DFT results

HSE06 gives a neutral nickel monovacancy in MgNiO₃ [R-3, #148] (40-atom cell) a cell spin magnetic moment of 4 μB and a largest single-site spin moment (m_max) of 0.728 μB.

DSH gives P substituting for S (next to 4 Zn) in MgZn2S3 [P31m] (1 in 18) a cell spin magnetic moment of 1 μB and a largest single-site spin moment (m_max) of 0.267 μB.